{"formula": "Si vacancy with added H near the interface of Si4O5N2 on Si(001)", "case": "1.0 Å from interface 1 on the Si side", "xc": "HSE06", "remark": "one site in one model; the defect moves or rebonds away from this site; this method missed its lab check", "thermodynamic transition level ε(0/-1) relative to the Si valence band maximum [eV]": 0.99}
{"formula": "OH⁻/N(CH3)4⁺ etching of the Ge-H bond of the Ge(GeH3)3-H cluster (model for Ge) in water", "case": "1 mol dm⁻³ preassociated etchant, 3 further water molecules treated explicitly, direct adduct-free route, not the lowest-lying one located", "xc": "PBE0-D3(BJ)/SMD//B3LYP-D4", "remark": "this method missed its lab check; ωB97M-V's barriers for Ge and SiGe are far above those from measured etch rates", "activation free energy at 25 °C (largest rise from the reactants or any earlier minimum) [kJ/mol]": 119.1}
{"formula": "α-quartz SiO2", "case": "Hf-Sn pair (Hf(Si)–Sn(Si)), charge -1, spin 1/2, about C1 symmetry, nucleus: O with 1 Si at 1.58 Å and 1 Sn at 2.02 Å, 2.02 Å from the atom with the most spin", "xc": "PBEsol on HSE06 geometries", "remark": "a lower, rearranged state exists", "¹⁷O hyperfine coupling (A_xx + A_yy + A_zz)/3 [MHz]": -114, "¹⁷O anisotropic HFCC A_aniso (A∥ = A_iso + 2A_aniso) [MHz]": -24.5, "quadrupolar coupling constant χ of oxygen-17 [MHz]": 3.81, "atomic spin population (Voronoi partitioning) [electrons]": 0.161}
{"formula": "Si0.5Ge0.5(100)-(2×1), with one H on each dimer atom", "case": "Si atom (in Cl5Si2; bonded to 3 Cl and Si) of the adsorbed product of the step Si-H* + Si2Cl6 → Si-Si(SiCl3)Cl2* + HCl (SiCl3 = trichlorosilyl), coverage 0.82 per nm²", "xc": "HSE06 ΔSCF on r²SCAN+rVV10 geometries", "remark": "not checked against measurements; one random arrangement of the alloy; the product may have lower forms", "Si 2p3/2 binding energy shift relative to Si bonded to 3 Cl and Si in gas-phase Si2Cl6 [eV]": -1.77}
{"formula": "gaseous BH2(SiMe3)", "case": "name: (trimethylsilyl)borane", "xc": "binary-encounter-Bethe (BEB) theory on G0W0 levels//ωB97X-D3(BJ)", "remark": "not checked against measurements", "incident electron energy at maximum ionization cross section [eV]": 67}
{"formula": "gas-phase ligand exchange Co(acac)2 + BCl3 → Co(acac)Cl + BCl2OC(CH3)(CHC(CH3)(O))", "case": "acac: acetylacetonate", "xc": "ωB97X-D3(BJ)", "transition-state entropy at 298 K and 1 bar (relative to the separated reactants, quartet path, step 1 of 2) [J/(mol K)]": -165.5, "zero-point contribution to the transition-state enthalpy (relative to the separated reactants, quartet path, step 1 of 2) [kJ/mol]": 2.5}
{"formula": "adsorbed Al(CH3)2 on the aluminum-terminated (110) surface of Al3Ti already bearing 3.6 CH3CH(CH3)O per square nanometer", "case": "surface cell area 1.4 nm²", "xc": "r²SCAN+rVV10//rev-vdW-DF2", "remark": "the same calculation in rev-vdW-DF2 missed its lab check on clean surfaces; the layer rearranges into a higher form than its reference, and a lower one may exist; an adsorbed state may be short-lived", "E_f [reference phases: Al(s), CH4(g), H2(g)] [eV]": 0.59, "E_ads − E_ads(clean surface), positive if weaker [eV]": 0.09}
{"formula": "Mo3Si", "sg": "Pm-3n, no. 223", "case": "Fe diffusion by exchange with a vacancy, substituting for Mo, as a complex with a vacant Mo site", "xc": "optB86b-vdW on r²SCAN geometries", "Fe magnetic moment in the lowest-energy configuration [μ_B]": 1.11}
{"formula": "crystalline silicon (Fd-3m) doped to 1.5×10²¹ cm⁻³ with substitutional oxygen (3.12 atomic percent)", "case": "neutral dopant superlattice, r2SCAN cell parameters of the undoped host, mm2 (C_2v) symmetry at the dopant, SOC excluded", "xc": "HSE06 on r²SCAN geometries", "remark": "not checked against measurements; the host is distorted throughout the cell", "doping-induced shift of the lowest VBM-derived level [eV]": -0.313, "weight of the lowest split VBM level in the spectral function [%]": 43, "energy of the second-lowest VBM-derived level in the doped crystal relative to the undoped VBM [eV]": 0.147, "spectral weight in the next-to-lowest level arising from valence band edge splitting [%]": 28, "doping-induced energy shift of the 3rd-lowest sublevel of the split valence band edge [eV]": 1.304, "spectral weight of the third-lowest VBM-derived level [%]": 12}
{"formula": "Ge(100)-(2×1) with OH- and H-capped dimer ends, the OH ends all on one side of the row", "case": "recoil ejection of H from the surface, primary knock-on atom H in the topmost position, 1 H–O bond to the slab, directed along the normal toward vacuum, 1.28 nm² cell, 0 K", "xc": "RPBE on r²SCAN geometries", "remark": "the same calculation in r2SCAN missed its lab check on differences between elements' cohesive energies", "energy to remove a neutral H atom to infinity without relaxation [eV]": 4.40}
{"formula": "HfZrO4", "sg": "Pc, no. 7", "case": "C-Ti pair (C(O)–Ti(Hf)), polar orthorhombic phase, Hf and Zr in alternate (001) planes, charge +1, spin 1/2, on the O site with 2 Hf and 1 Zr at a mean 2.11 Å, about C1 symmetry, nucleus: Ti with 6 O at 1.96 to 2.33 Å and 1 C at 2.02 Å, part of the defect, 2.02 Å from the atom with the most spin", "xc": "r²SCAN on HSE06 geometries", "remark": "transition-metal guests' couplings missed their lab check; this charge is never the stable one; much of the isotropic part may be the PAW potential's error; the orbital term is left out, and may be large; in a test radical the isotropic part was over 25% off the all-electron value", "A_iso(⁴⁷Ti) [MHz]": 3.17}
{"formula": "SiO2 on strained Si0.75Ge0.25(001), lattice-matched in-plane to Si", "case": "Si dangling bond (backed by two Si and one Ge, a centre of the Pb family) with added OH near the interface, 0.9 Å from interface 1 on the Si0.75Ge0.25 side", "xc": "HISS", "remark": "one site in one model; the site was built around H, so may be tight; a lower structure may be missing; includes a wider rearrangement of the stack; not checked against measurements", "ΔE_pass vs. O2 and H2 molecules, Fermi level at the Si0.75Ge0.25 midgap (exothermic < 0) [eV]": -4.82, "reaction energy for defect + H2O → passivated defect + 1/2 H2 (negative if exothermic), Fermi level at midgap of Si0.75Ge0.25 [eV]": -2.06}
{"formula": "baddeleyite (ZrO2)", "case": "Cl-Ta pair (Cl(O)–Ta(Zr)), charge 0, spin 1, on the O site with 3 Zr at a mean 2.09 Å, about C1 symmetry, nucleus: Zr with 6 O at 2.03 to 2.26 Å and 1 Cl at 2.61 Å, 3.63 Å from the atom with the most spin", "xc": "PBEsol on HSE06 geometries", "atomic spin population (Voronoi partitioning) [electrons]": 0.015}
{"formula": "aqueous cleavage of the Si-N bond of Si(OPO(OH)2)(OH)2-NHSiH3 (a cluster model of nitride in phosphoric acid) by HO2⁻ (keeping its O-O bond)", "case": "associative attack at 1 molar etchant, with 3 more water molecules included explicitly", "xc": "ωB97M-V/C-PCM//B3LYP-D4", "remark": "this method missed its lab check; the change with temperature is unreliable; ωB97M-V's Si-N barriers are far below those from measured etch rates", "base-10 logarithm of the per-bond Eyring rate in s⁻¹ at 80 °C and an etchant concentration of 1 mol L⁻¹": 2.3}
{"formula": "HCHO adsorbed on Ir(111) precovered with 2.9 PF3 per nm²", "case": "1.03 nm² cell", "xc": "optB88-vdW//rev-vdW-DF2", "remark": "the same calculation in rev-vdW-DF2 missed its lab check on clean surfaces; an adsorbed state may be short-lived", "E_ads − E_ads(clean surface), positive if weaker [eV]": -0.04}
{"formula": "first transition state in the aqueous cleavage of the Si-F bond of Si(OH)3-F by acid hydrolysis with H3O⁺", "case": "6 further explicit waters, etchant at 1 mol/L, associative path; at this point: Si-O forms", "xc": "ωB97M-V/SMD//B3LYP-D4", "Wiberg bond index of the Si–F bond to the leaving group": 0.56, "IAO charge on the central Si atom [e]": 1.96, "IAO charge on the leaving F [e]": -0.62, "Wiberg bond index of the forming Si–O bond": 0.22}
{"formula": "tetragonal BaTiO3", "sg": "P4mm", "case": "Be on Ti's site", "xc": "r²SCAN with HSE06 band edges", "remark": "the perfect host is probably unstable at 0 K; the host's gap is unsure; the carriers probably lie mostly on the host's atoms", "trap level E_t − E_v (2+/+) [eV]": 0.70, "trap depth E_c − E_t (2+/+) [eV]": 2.60}
{"formula": "a-InGaZnO4 at a low density of 5.53 g/cm³", "case": "O atom (bonded to 1 Ga and 2 Zn; 3.79 Å from the defect) at interstitial H (charge -1; as H on metal; nearest metals Ga at 1.5 Å, Ga at 2.7 Å, Ga at 2.8 Å, Ga at 3.2 Å and Zn at 3.3 Å)", "xc": "LAK on r²SCAN geometries", "remark": "such values missed their lab check; a learned potential made the glass; usually not the lowest form at this charge; includes a lasting rearrangement of the glass", "¹⁷O QCC (C_Q) [MHz]": 4.90}
{"formula": "β-Si3N4(0001) with 6.0 NH2 and 6.0 NH per nm²", "case": "C atom (in C6H14O3V; bonded to 3 H and C; one of 4 alike) of the adsorbed product of the step N-H* + VO(OiPr)3 → N-VO(OiPr)2* + iPrOH, coverage 0.67 per nm²", "xc": "r²SCAN+rVV10", "remark": "the product may have lower forms", "d(C–H) [Å]": 1.09, "r(C-C) [Å]": 1.52, "vertical offset Δz from the highest non-H atom of the pre-adsorption surface [Å]": 3.3}
{"formula": "a-SnO2", "case": "reaction Sn-O + HCl → Sn-Cl + H-O of one molecule with one Sn-O bond, attack at the Sn of one SnO5 unit, 1.97 Å bond picked for low final-state energy, leaving O shared by 2 Sn with a bridging angle of 142°", "xc": "PBE0-D3(BJ) on r²SCAN+rVV10 geometries", "remark": "a learned potential made the glass", "computed band gap at Γ of the host cell before the molecule is added [eV]": 3.08}
{"formula": "isolated Ni adatom on strained Al(111) (in-plane ε_xx = ε_yy = −1.5%)", "xc": "r²SCAN+rVV10", "adatom–Al bond length (shortest) at the most stable site [Å]": 2.22, "vertical adatom height in the most favourable adsorption site, referenced to the clean surface's outermost atom [Å]": 1.40, "Hirshfeld spin moment (absolute value) of the adsorbed atom at its global-minimum adsorption site [μ_B]": 0.00, "hcp−fcc hollow-site energy difference [eV]": -0.008}
{"formula": "clean (110) surface of tantalum", "case": "C atom (bonded to H, N and C, and to Ta of the surface; C-N 1.45 Å, C-C 1.50 Å, C-surface Ta 2.35 Å) of intact adsorbed pyridine, adsorption density 0.81 nm⁻²", "xc": "r²SCAN ΔSCF on r²SCAN+rVV10 geometries", "remark": "its lab check passed, but had no case like this", "E_B(C 1s) (E_F = 0, calibrated to one experimental line) [eV]": 284.63}
{"formula": "the reaction Ru(tmm)(CO)3* → Ru(tmm)(CO)2* + CO* on Ru(10-15) precovered with 11.8 H per nm²", "case": "1.69 nm² cell, tmm: trimethylenemethane", "xc": "RPBE//rev-vdW-DF2", "remark": "the top lies below the separated reactants or products", "apparent activation energy relative to the gas-phase reactant [eV]": -0.39}
{"formula": "aqueous scission of the silicon–oxygen bond in Si(OH)3-OSi(OSiH3)3 (a molecular model for SiO2) by HF in the presence of H3O⁺", "case": "3 extra explicit H2O, [preassociated etchant] = 1 M, associative mechanism", "xc": "LC-ωPBE-D3(BJ)/SMD//B3LYP-D4", "remark": "this method missed its lab check", "Gibbs energy change ΔG for forming the prereaction complex from the separated reactants at 25 °C [kJ/mol]": 30.0, "Gibbs free energy difference ΔG at 25 °C of transition state 1 (Si-F formation accompanied by H transfer) with respect to the sum of the isolated reactants [kJ/mol]": 65.2, "Gibbs free energy at 25 °C of adduct intermediate Int1 referenced to the infinitely separated reactants [kJ/mol]": 37.7, "ΔG of the second intermediate vs. separated reactants (adduct, 25 °C) [kJ/mol]": 36.8, "free energy at 25 °C of the third activated complex (cleavage of the Si-O bond) with the separated reactants taken as zero [kJ/mol]": 43.2, "Gibbs free energy of the product complex relative to the separated reactants at 25 °C [kJ/mol]": 36.0}